Simulation summary

[the study of adsorption in HSE06+D4 (starting from r2SCAN+rVV10's structures)] Cu2BeSiTe4 [I-42m], (102) surface, slab: large (remark: at this coverage): ΔE_ads of H (HSE06-D4) = -0.65 eV
[HSE06] Sr3TlN [C2/m]: calculated E_gap = 0.00 eV
[r2SCAN] DyAg4Cd [F-43m]: mass density = 9.89 g/cm3, energy relative to the most stable decomposition products = 3 meV atom⁻¹, density of states at the Fermi energy = 0.47 per eV per atom
[r2SCAN] Mg3Rh3In [R-3m]: calculated E_gap = 0.00 eV
[r2SCAN] SnGe3O8 [Immm], (001) surface: surface energy = 1.11 J/m²
[the study of a defect in HSE06 (with r2SCAN's lattice and size correction)] Sm3NS3 [Pnma], interstitial H: formation energy of interstitial H⁺ at the valence band maximum (HSE06, relative to H2 gas) = -1.24 eV
[r2SCAN+rVV10] Ca3In2Br8 [R-3m]: ΔHf = -1.79 eV per atom
[HSE06] β′-arsenic(III) telluride: calculated E_gap = 0.62 eV [experiment: As2Te3 (C2/m): band gap 1.0 eV (298 K)]
[r2SCAN] Ca3Bi2O [Cmcm]: shear modulus G = 25 GPa, Young's modulus = 63 GPa
[r2SCAN+rVV10] CdBeS2 [I-42d]: magnetization M = 0.00 μB/atom
[HSE06] strontium metasilicate [P-1]: calculated smallest direct band-gap energy Eg,dir = 6.17 eV, calculated E_gap with SO coupling = 6.17 eV, mass density = 3.81 g/cm3, energy relative to the most stable decomposition products = 20 meV atom⁻¹ [experiment: SrSiO3 (hexagonal SrSiO3): density 3.65 g/cm³ (single crystal)]
[DD-r2SCANH with spin-orbit coupling] LiCuAl2S4 [I-4]: DD-r2SCANH minimum direct gap minus fundamental gap = 0.00 eV